Calculated properties

Compound	Space group	Case	Functional	Result
Hf3NbO8	P2/m, no. 10	+3% strain along [010], no Poisson relaxation	DFT-r2SCAN	total energy per atom referenced to zero strain 15.00 meV per atom; σ (uniaxial, tension positive) 12.95 GPa
GaInP2	P3m1, no. 156	biaxially strained by -0.8% in the (0001) plane	MACE-MPA-0 (machine-learned potential)	total energy per atom referenced to zero strain 1.364 meV per atom; mean in-plane stress σ∥ (positive = tensile) -1.161 GPa